Computed values

## TiTaN3 (space group Cmcm)
r²SCAN results
calculated least direct gap: 1.19 eV

## (H3O)2KV3(HF)6F18 (space group R-3)
HSE results
calculated least direct gap: 5.23 eV
density: 1.89 g/cm³
energy above competing phases: 10 meV/atom

## Ba3Sb2P4 (space group P21/c)
r²SCAN results
calculated least direct gap: 0.53 eV

## MgV2S3 (space group R-3c)
HSE results
calculated least direct gap: 3.22 eV

## chalcopyrite CdSnSb2
HSE results
calculated least direct gap: 0.18 eV
calculated band gap with spin-orbit coupling: 0.00 eV

## NiZrSe5 (space group P2_1/m)
r2SCAN+rVV10 results
calculated least direct gap: 0.18 eV

## rock-salt barium selenide (space group Fm-3m)
HSE results
calculated least direct gap: 3.07 eV
lab value: smallest direct gap = 3.66 eV (NaCl structure, 2 K, at X)

## YFeSiO5 (space group C2/c)
HSE results
calculated least direct gap: 3.41 eV

## TiTcO4 (space group I41md)
r²SCAN results
calculated least direct gap: 0.52 eV

## MoNSeO7 (space group P2_1/c)
r2SCAN+rVV10 results
calculated least direct gap: 2.46 eV

## MnZrSe3 (space group I4_1/amd)
r2SCAN+rVV10 results
calculated least direct gap: 0.51 eV

## La2AlTaO4N2 (space group I4/mmm)
HSE results
calculated least direct gap: 3.07 eV
density: 7.95 g/cm³
energy above competing phases: 134 meV/atom

## Sr2ZrReO6 (space group I4/m)
HSE results
calculated least direct gap: 2.28 eV

## Mg2MnGa2V3O2(PO4)4(OH)F (space group Pm)
r2SCAN+U results
calculated least direct gap: 1.23 eV

## Sr2Fe3PoO6 (space group Fmm2)
HSE results
calculated least direct gap: 2.29 eV
calculated band gap with spin-orbit coupling: 1.73 eV

## Zn2PN3 (space group Imm2)
HSE results
calculated least direct gap: 2.99 eV

## CuP2O6 (copper metaphosphate) (space group C2/c)
HSE results
calculated least direct gap: 4.61 eV

## berlinite (aluminum phosphate) (space group P3_221)
HSE results
calculated least direct gap: 7.89 eV

## ScTaO3S (space group P-1)
r2SCAN+rVV10 results
calculated least direct gap: 2.62 eV

## CaAgAs (space group Pnma)
r2SCAN+rVV10 results
calculated least direct gap: 0.22 eV

## BaBe2(BO3)F3 (space group P6_3)
HSE results
calculated least direct gap: 8.34 eV

## CuMoO4 (copper molybdate) (space group Cmcm)
HSE results
calculated least direct gap: 3.71 eV

## SrP2O6 (strontium metaphosphate) (space group P2_1)
HSE results
calculated least direct gap: 7.78 eV

## Ga7Te10 (space group R32)
HSE results
calculated least direct gap: 1.62 eV
calculated band gap with spin-orbit coupling: 1.45 eV

## Ge3Se7 (space group C2)
r2SCAN+rVV10 results
calculated least direct gap: 1.51 eV

## Li6Ni3Fe5CrO15 (space group P-1)
HSE results
calculated least direct gap: 3.20 eV
density: 4.88 g/cm³
energy above competing phases: 36 meV/atom

## MoSbO4 (space group I41md)
HSE results
calculated least direct gap: 0.76 eV
density: 6.61 g/cm³
energy above competing phases: 114 meV/atom

## LiCuTe (space group F-43m)
HSE results
calculated least direct gap: 2.24 eV
calculated band gap with spin-orbit coupling: 2.02 eV

## RbKAgO(NO3) (space group Pca2_1)
HSE results
calculated least direct gap: 2.16 eV

## K3MnO3 (space group P2_1/c)
HSE results
calculated least direct gap: 3.14 eV

## hexagonal tungsten bronze-type aluminum fluoride
HSE results
calculated least direct gap: 10.26 eV
lab value: AlF3 (R-3c): band gap = 11.0 eV (approximate value)

## RbInGeCl6 (space group P-1)
r²SCAN results
calculated least direct gap: 1.90 eV